Computed values

Y₂NBr₂Cl (C2/m) by r2SCAN+rVV10 => quadrupole coupling size (Cl) 6.73 MHz, highest NQR line (Cl) 3.37 MHz
Ba2Sr3Ag2 (C2/m) by r²SCAN => plasma frequency 1.89 eV, rms Fermi velocity 2.79 ×10⁵ m/s, resistivity times mean free path 42.0 ×10⁻¹⁶ Ω m², lowest plasma frequency 1.78 eV, highest plasma frequency 1.95 eV, resistivity times mean free path along best axis 39.8 ×10⁻¹⁶ Ω m²
KAuF6 (R-3m) by GW (G0W0@r2SCAN) => calculated band gap 6.46 eV
KLiCdO2 (C2/m) by r2SCAN shifted to the HSE06 gap => refractive index at long wavelengths 1.85, electronic permittivity 3.44, refractive index at 589 nm 1.93, birefringence at long wavelengths 0.113, birefringence at 589 nm 0.149, Abbe number 12
HfTiAu₄ (P4/mmm) by r²SCAN => bulk modulus 162 GPa
NbFe₂B₂ (I4/mmm) by r²SCAN (remark: metallic, and in good metals electrons carry most of the heat) => bulk over shear modulus 1.61, longitudinal sound speed 7.70 km/s, transverse sound speed 4.49 km/s, mean sound speed 4.98 km/s, Debye temperature 687 K, minimum lattice thermal conductivity 2.0 W/(m K)
La₂Ni₅Si₄ (Fmmm) by r²SCAN => reflectance (450 nm) 41 %, reflectance (550 nm) 44 %, reflectance (633 nm) 43 %, reflectance (650 nm) 43 %
Sc₃TiZn₄ (P4/mmm) by r²SCAN => mean Bader basin volume (Sc) 12.2 Å³, mean Bader basin volume (Ti) 13.1 Å³, mean Bader basin volume (Zn) 23.0 Å³
RbKUF₆ (P3̄1c) by r2SCAN+U => volume 22.0 Å³/atom
SrPd₈Cu₄ (I4/mmm) by r²SCAN => mean interband ε2 from 800 to 2500 nm 37
LiPaAsN (P4/nmm) by HSE => calculated least direct gap 0.49 eV, calculated band gap with spin-orbit coupling 0.28 eV, calculated least direct gap with spin-orbit coupling 0.36 eV
C₁₃H₂₀O₆S (P1̄) by r2SCAN+rVV10 => electrons per atom (filled shells, S 3p) 1.7, band centre from the valence band top (filled shells, S 3p) -6.50 eV